{"formula": "a-HfO2 slab with a surface OH concentration of 6.7 per nm²", "case": "reaction O-Zr(C5H5)(NMe2)2* + H2O → O-Zr(C5H5)(NMe2)(OH)* + HNMe2 (co-reactant's ligand exchange; following O-H* + ZrCp(NMe2)3 → O-Zr(C5H5)(NMe2)2* + HNMe2; the grafted Zr is bonded to one O and one OH of the surface), 1.19 nm² supercell", "xc": "r2SCAN+rVV10", "remark": "one patch of a glass that a learned potential made", "pre-reaction HOMO level of the slab relative to E_vac [eV]": -4.61, "slab LUMO energy relative to vacuum before the reaction step [eV]": -1.48, "vacuum-referenced highest occupied level of the reacted slab once any volatile product has desorbed [eV]": -5.57, "energy of the slab's lowest unoccupied state relative to the vacuum level after reaction and removal of any gas-phase product [eV]": -1.52}